Simulation summary

## Y2AgSi in Fm-3m
WC results
density of states within about 0.2 eV of the Fermi energy: 0.813 states/eV per atom
average electron speed at the Fermi level: 2.711 10⁵ m/s

## MnNi2AuN (manganese nickel gold nitride) in #123
PBEsol results
density of states within about 0.4 eV of the Fermi energy: 0.711 states/eV per atom
spin polarisation of the electronic states near the Fermi level: -10.70 %
highest zone-center phonon frequency of the computed cell: 636.1 1/cm
largest single-site spin moment (m_max): 2.896 μB

## ordered Mo0.5W0.5Co3 in #65
PBEsol+DMFT results
largest long-lived d-shell local moment in the paramagnetic state: 0.474 μB
maximum short-time (τ = 0) d-shell moment: 1.756 μB
m*/m_band: 1.605

## ordered V5In0.5Ga0.5 in #12, (100)-plane biaxial strain: +2%, cell clamped out of plane
HSE06 results
density of states within about 0.4 eV of the Fermi energy: 0.572 states/eV per atom
total energy per atom referenced to zero strain: 14.58 meV/atom
direction-averaged in-plane stress σip (positive for tension): 8.038 GPa

## cubic perovskite BaMoO3 in Pm-3m, -3% uniaxial strain along [111]
HSE06 results
calculated electronic band gap: 0.0 eV

## SrAg2GeS3Se in #1
PET-OMat-S+D3(BJ) (machine-learned potential) results
heat of formation: -0.8 eV atom⁻¹

## HfInS2 (hafnium indium sulfide) in #166
SevenNet-l3i5 (machine-learned potential) results
V/N: 24 Å3/atom

## AlBP2 in #156, under uniaxial strain of +1% in the [1-100] direction
r2SCAN results
V/N: 16 Å3/atom

## Ru2Si (ruthenium silicide) in #189, in the Pd2Si lattice
HSE06 results
magnetization M: 0.3 μB/atom

## ordered GeS0.2Se0.2Te0.6 in #8
r2SCAN+SOC results
V/N: 26 Å3/atom

## Mg2CuGaS4 (magnesium copper gallium sulfide) in #121
PET-OMAD-S (machine-learned potential) results
remark: without LO-TO splitting
top zone-centre optical mode: 371 1/cm

## In4Al2PBi5 in #156
PBEsol results
min. optical phonon freq. at Γ (imag. as negative): 15.35 1/cm

## KLiZnTe2 (potassium lithium zinc telluride) in #119
r2SCAN results
remark: doubtful
reciprocal of the direction-averaged inverse hole effective mass: 0.700 m₀

## CuIn2AsS2 in #119
PBEsol results
min. optical phonon freq. at Γ (imag. as negative): 44.17 1/cm
κph(300 K) perpendicular to the c axis: 7.161 W m⁻¹ K⁻¹

## CaLa2SiN in #123
PET-MAD-S 1.6 (machine-learned potential) results
min. optical phonon freq. at Γ (imag. as negative): 60.47 1/cm

## TaW2CN2 in #38
LDA results
density of states within about 0.2 eV of the Fermi energy: 0.336 states/eV per atom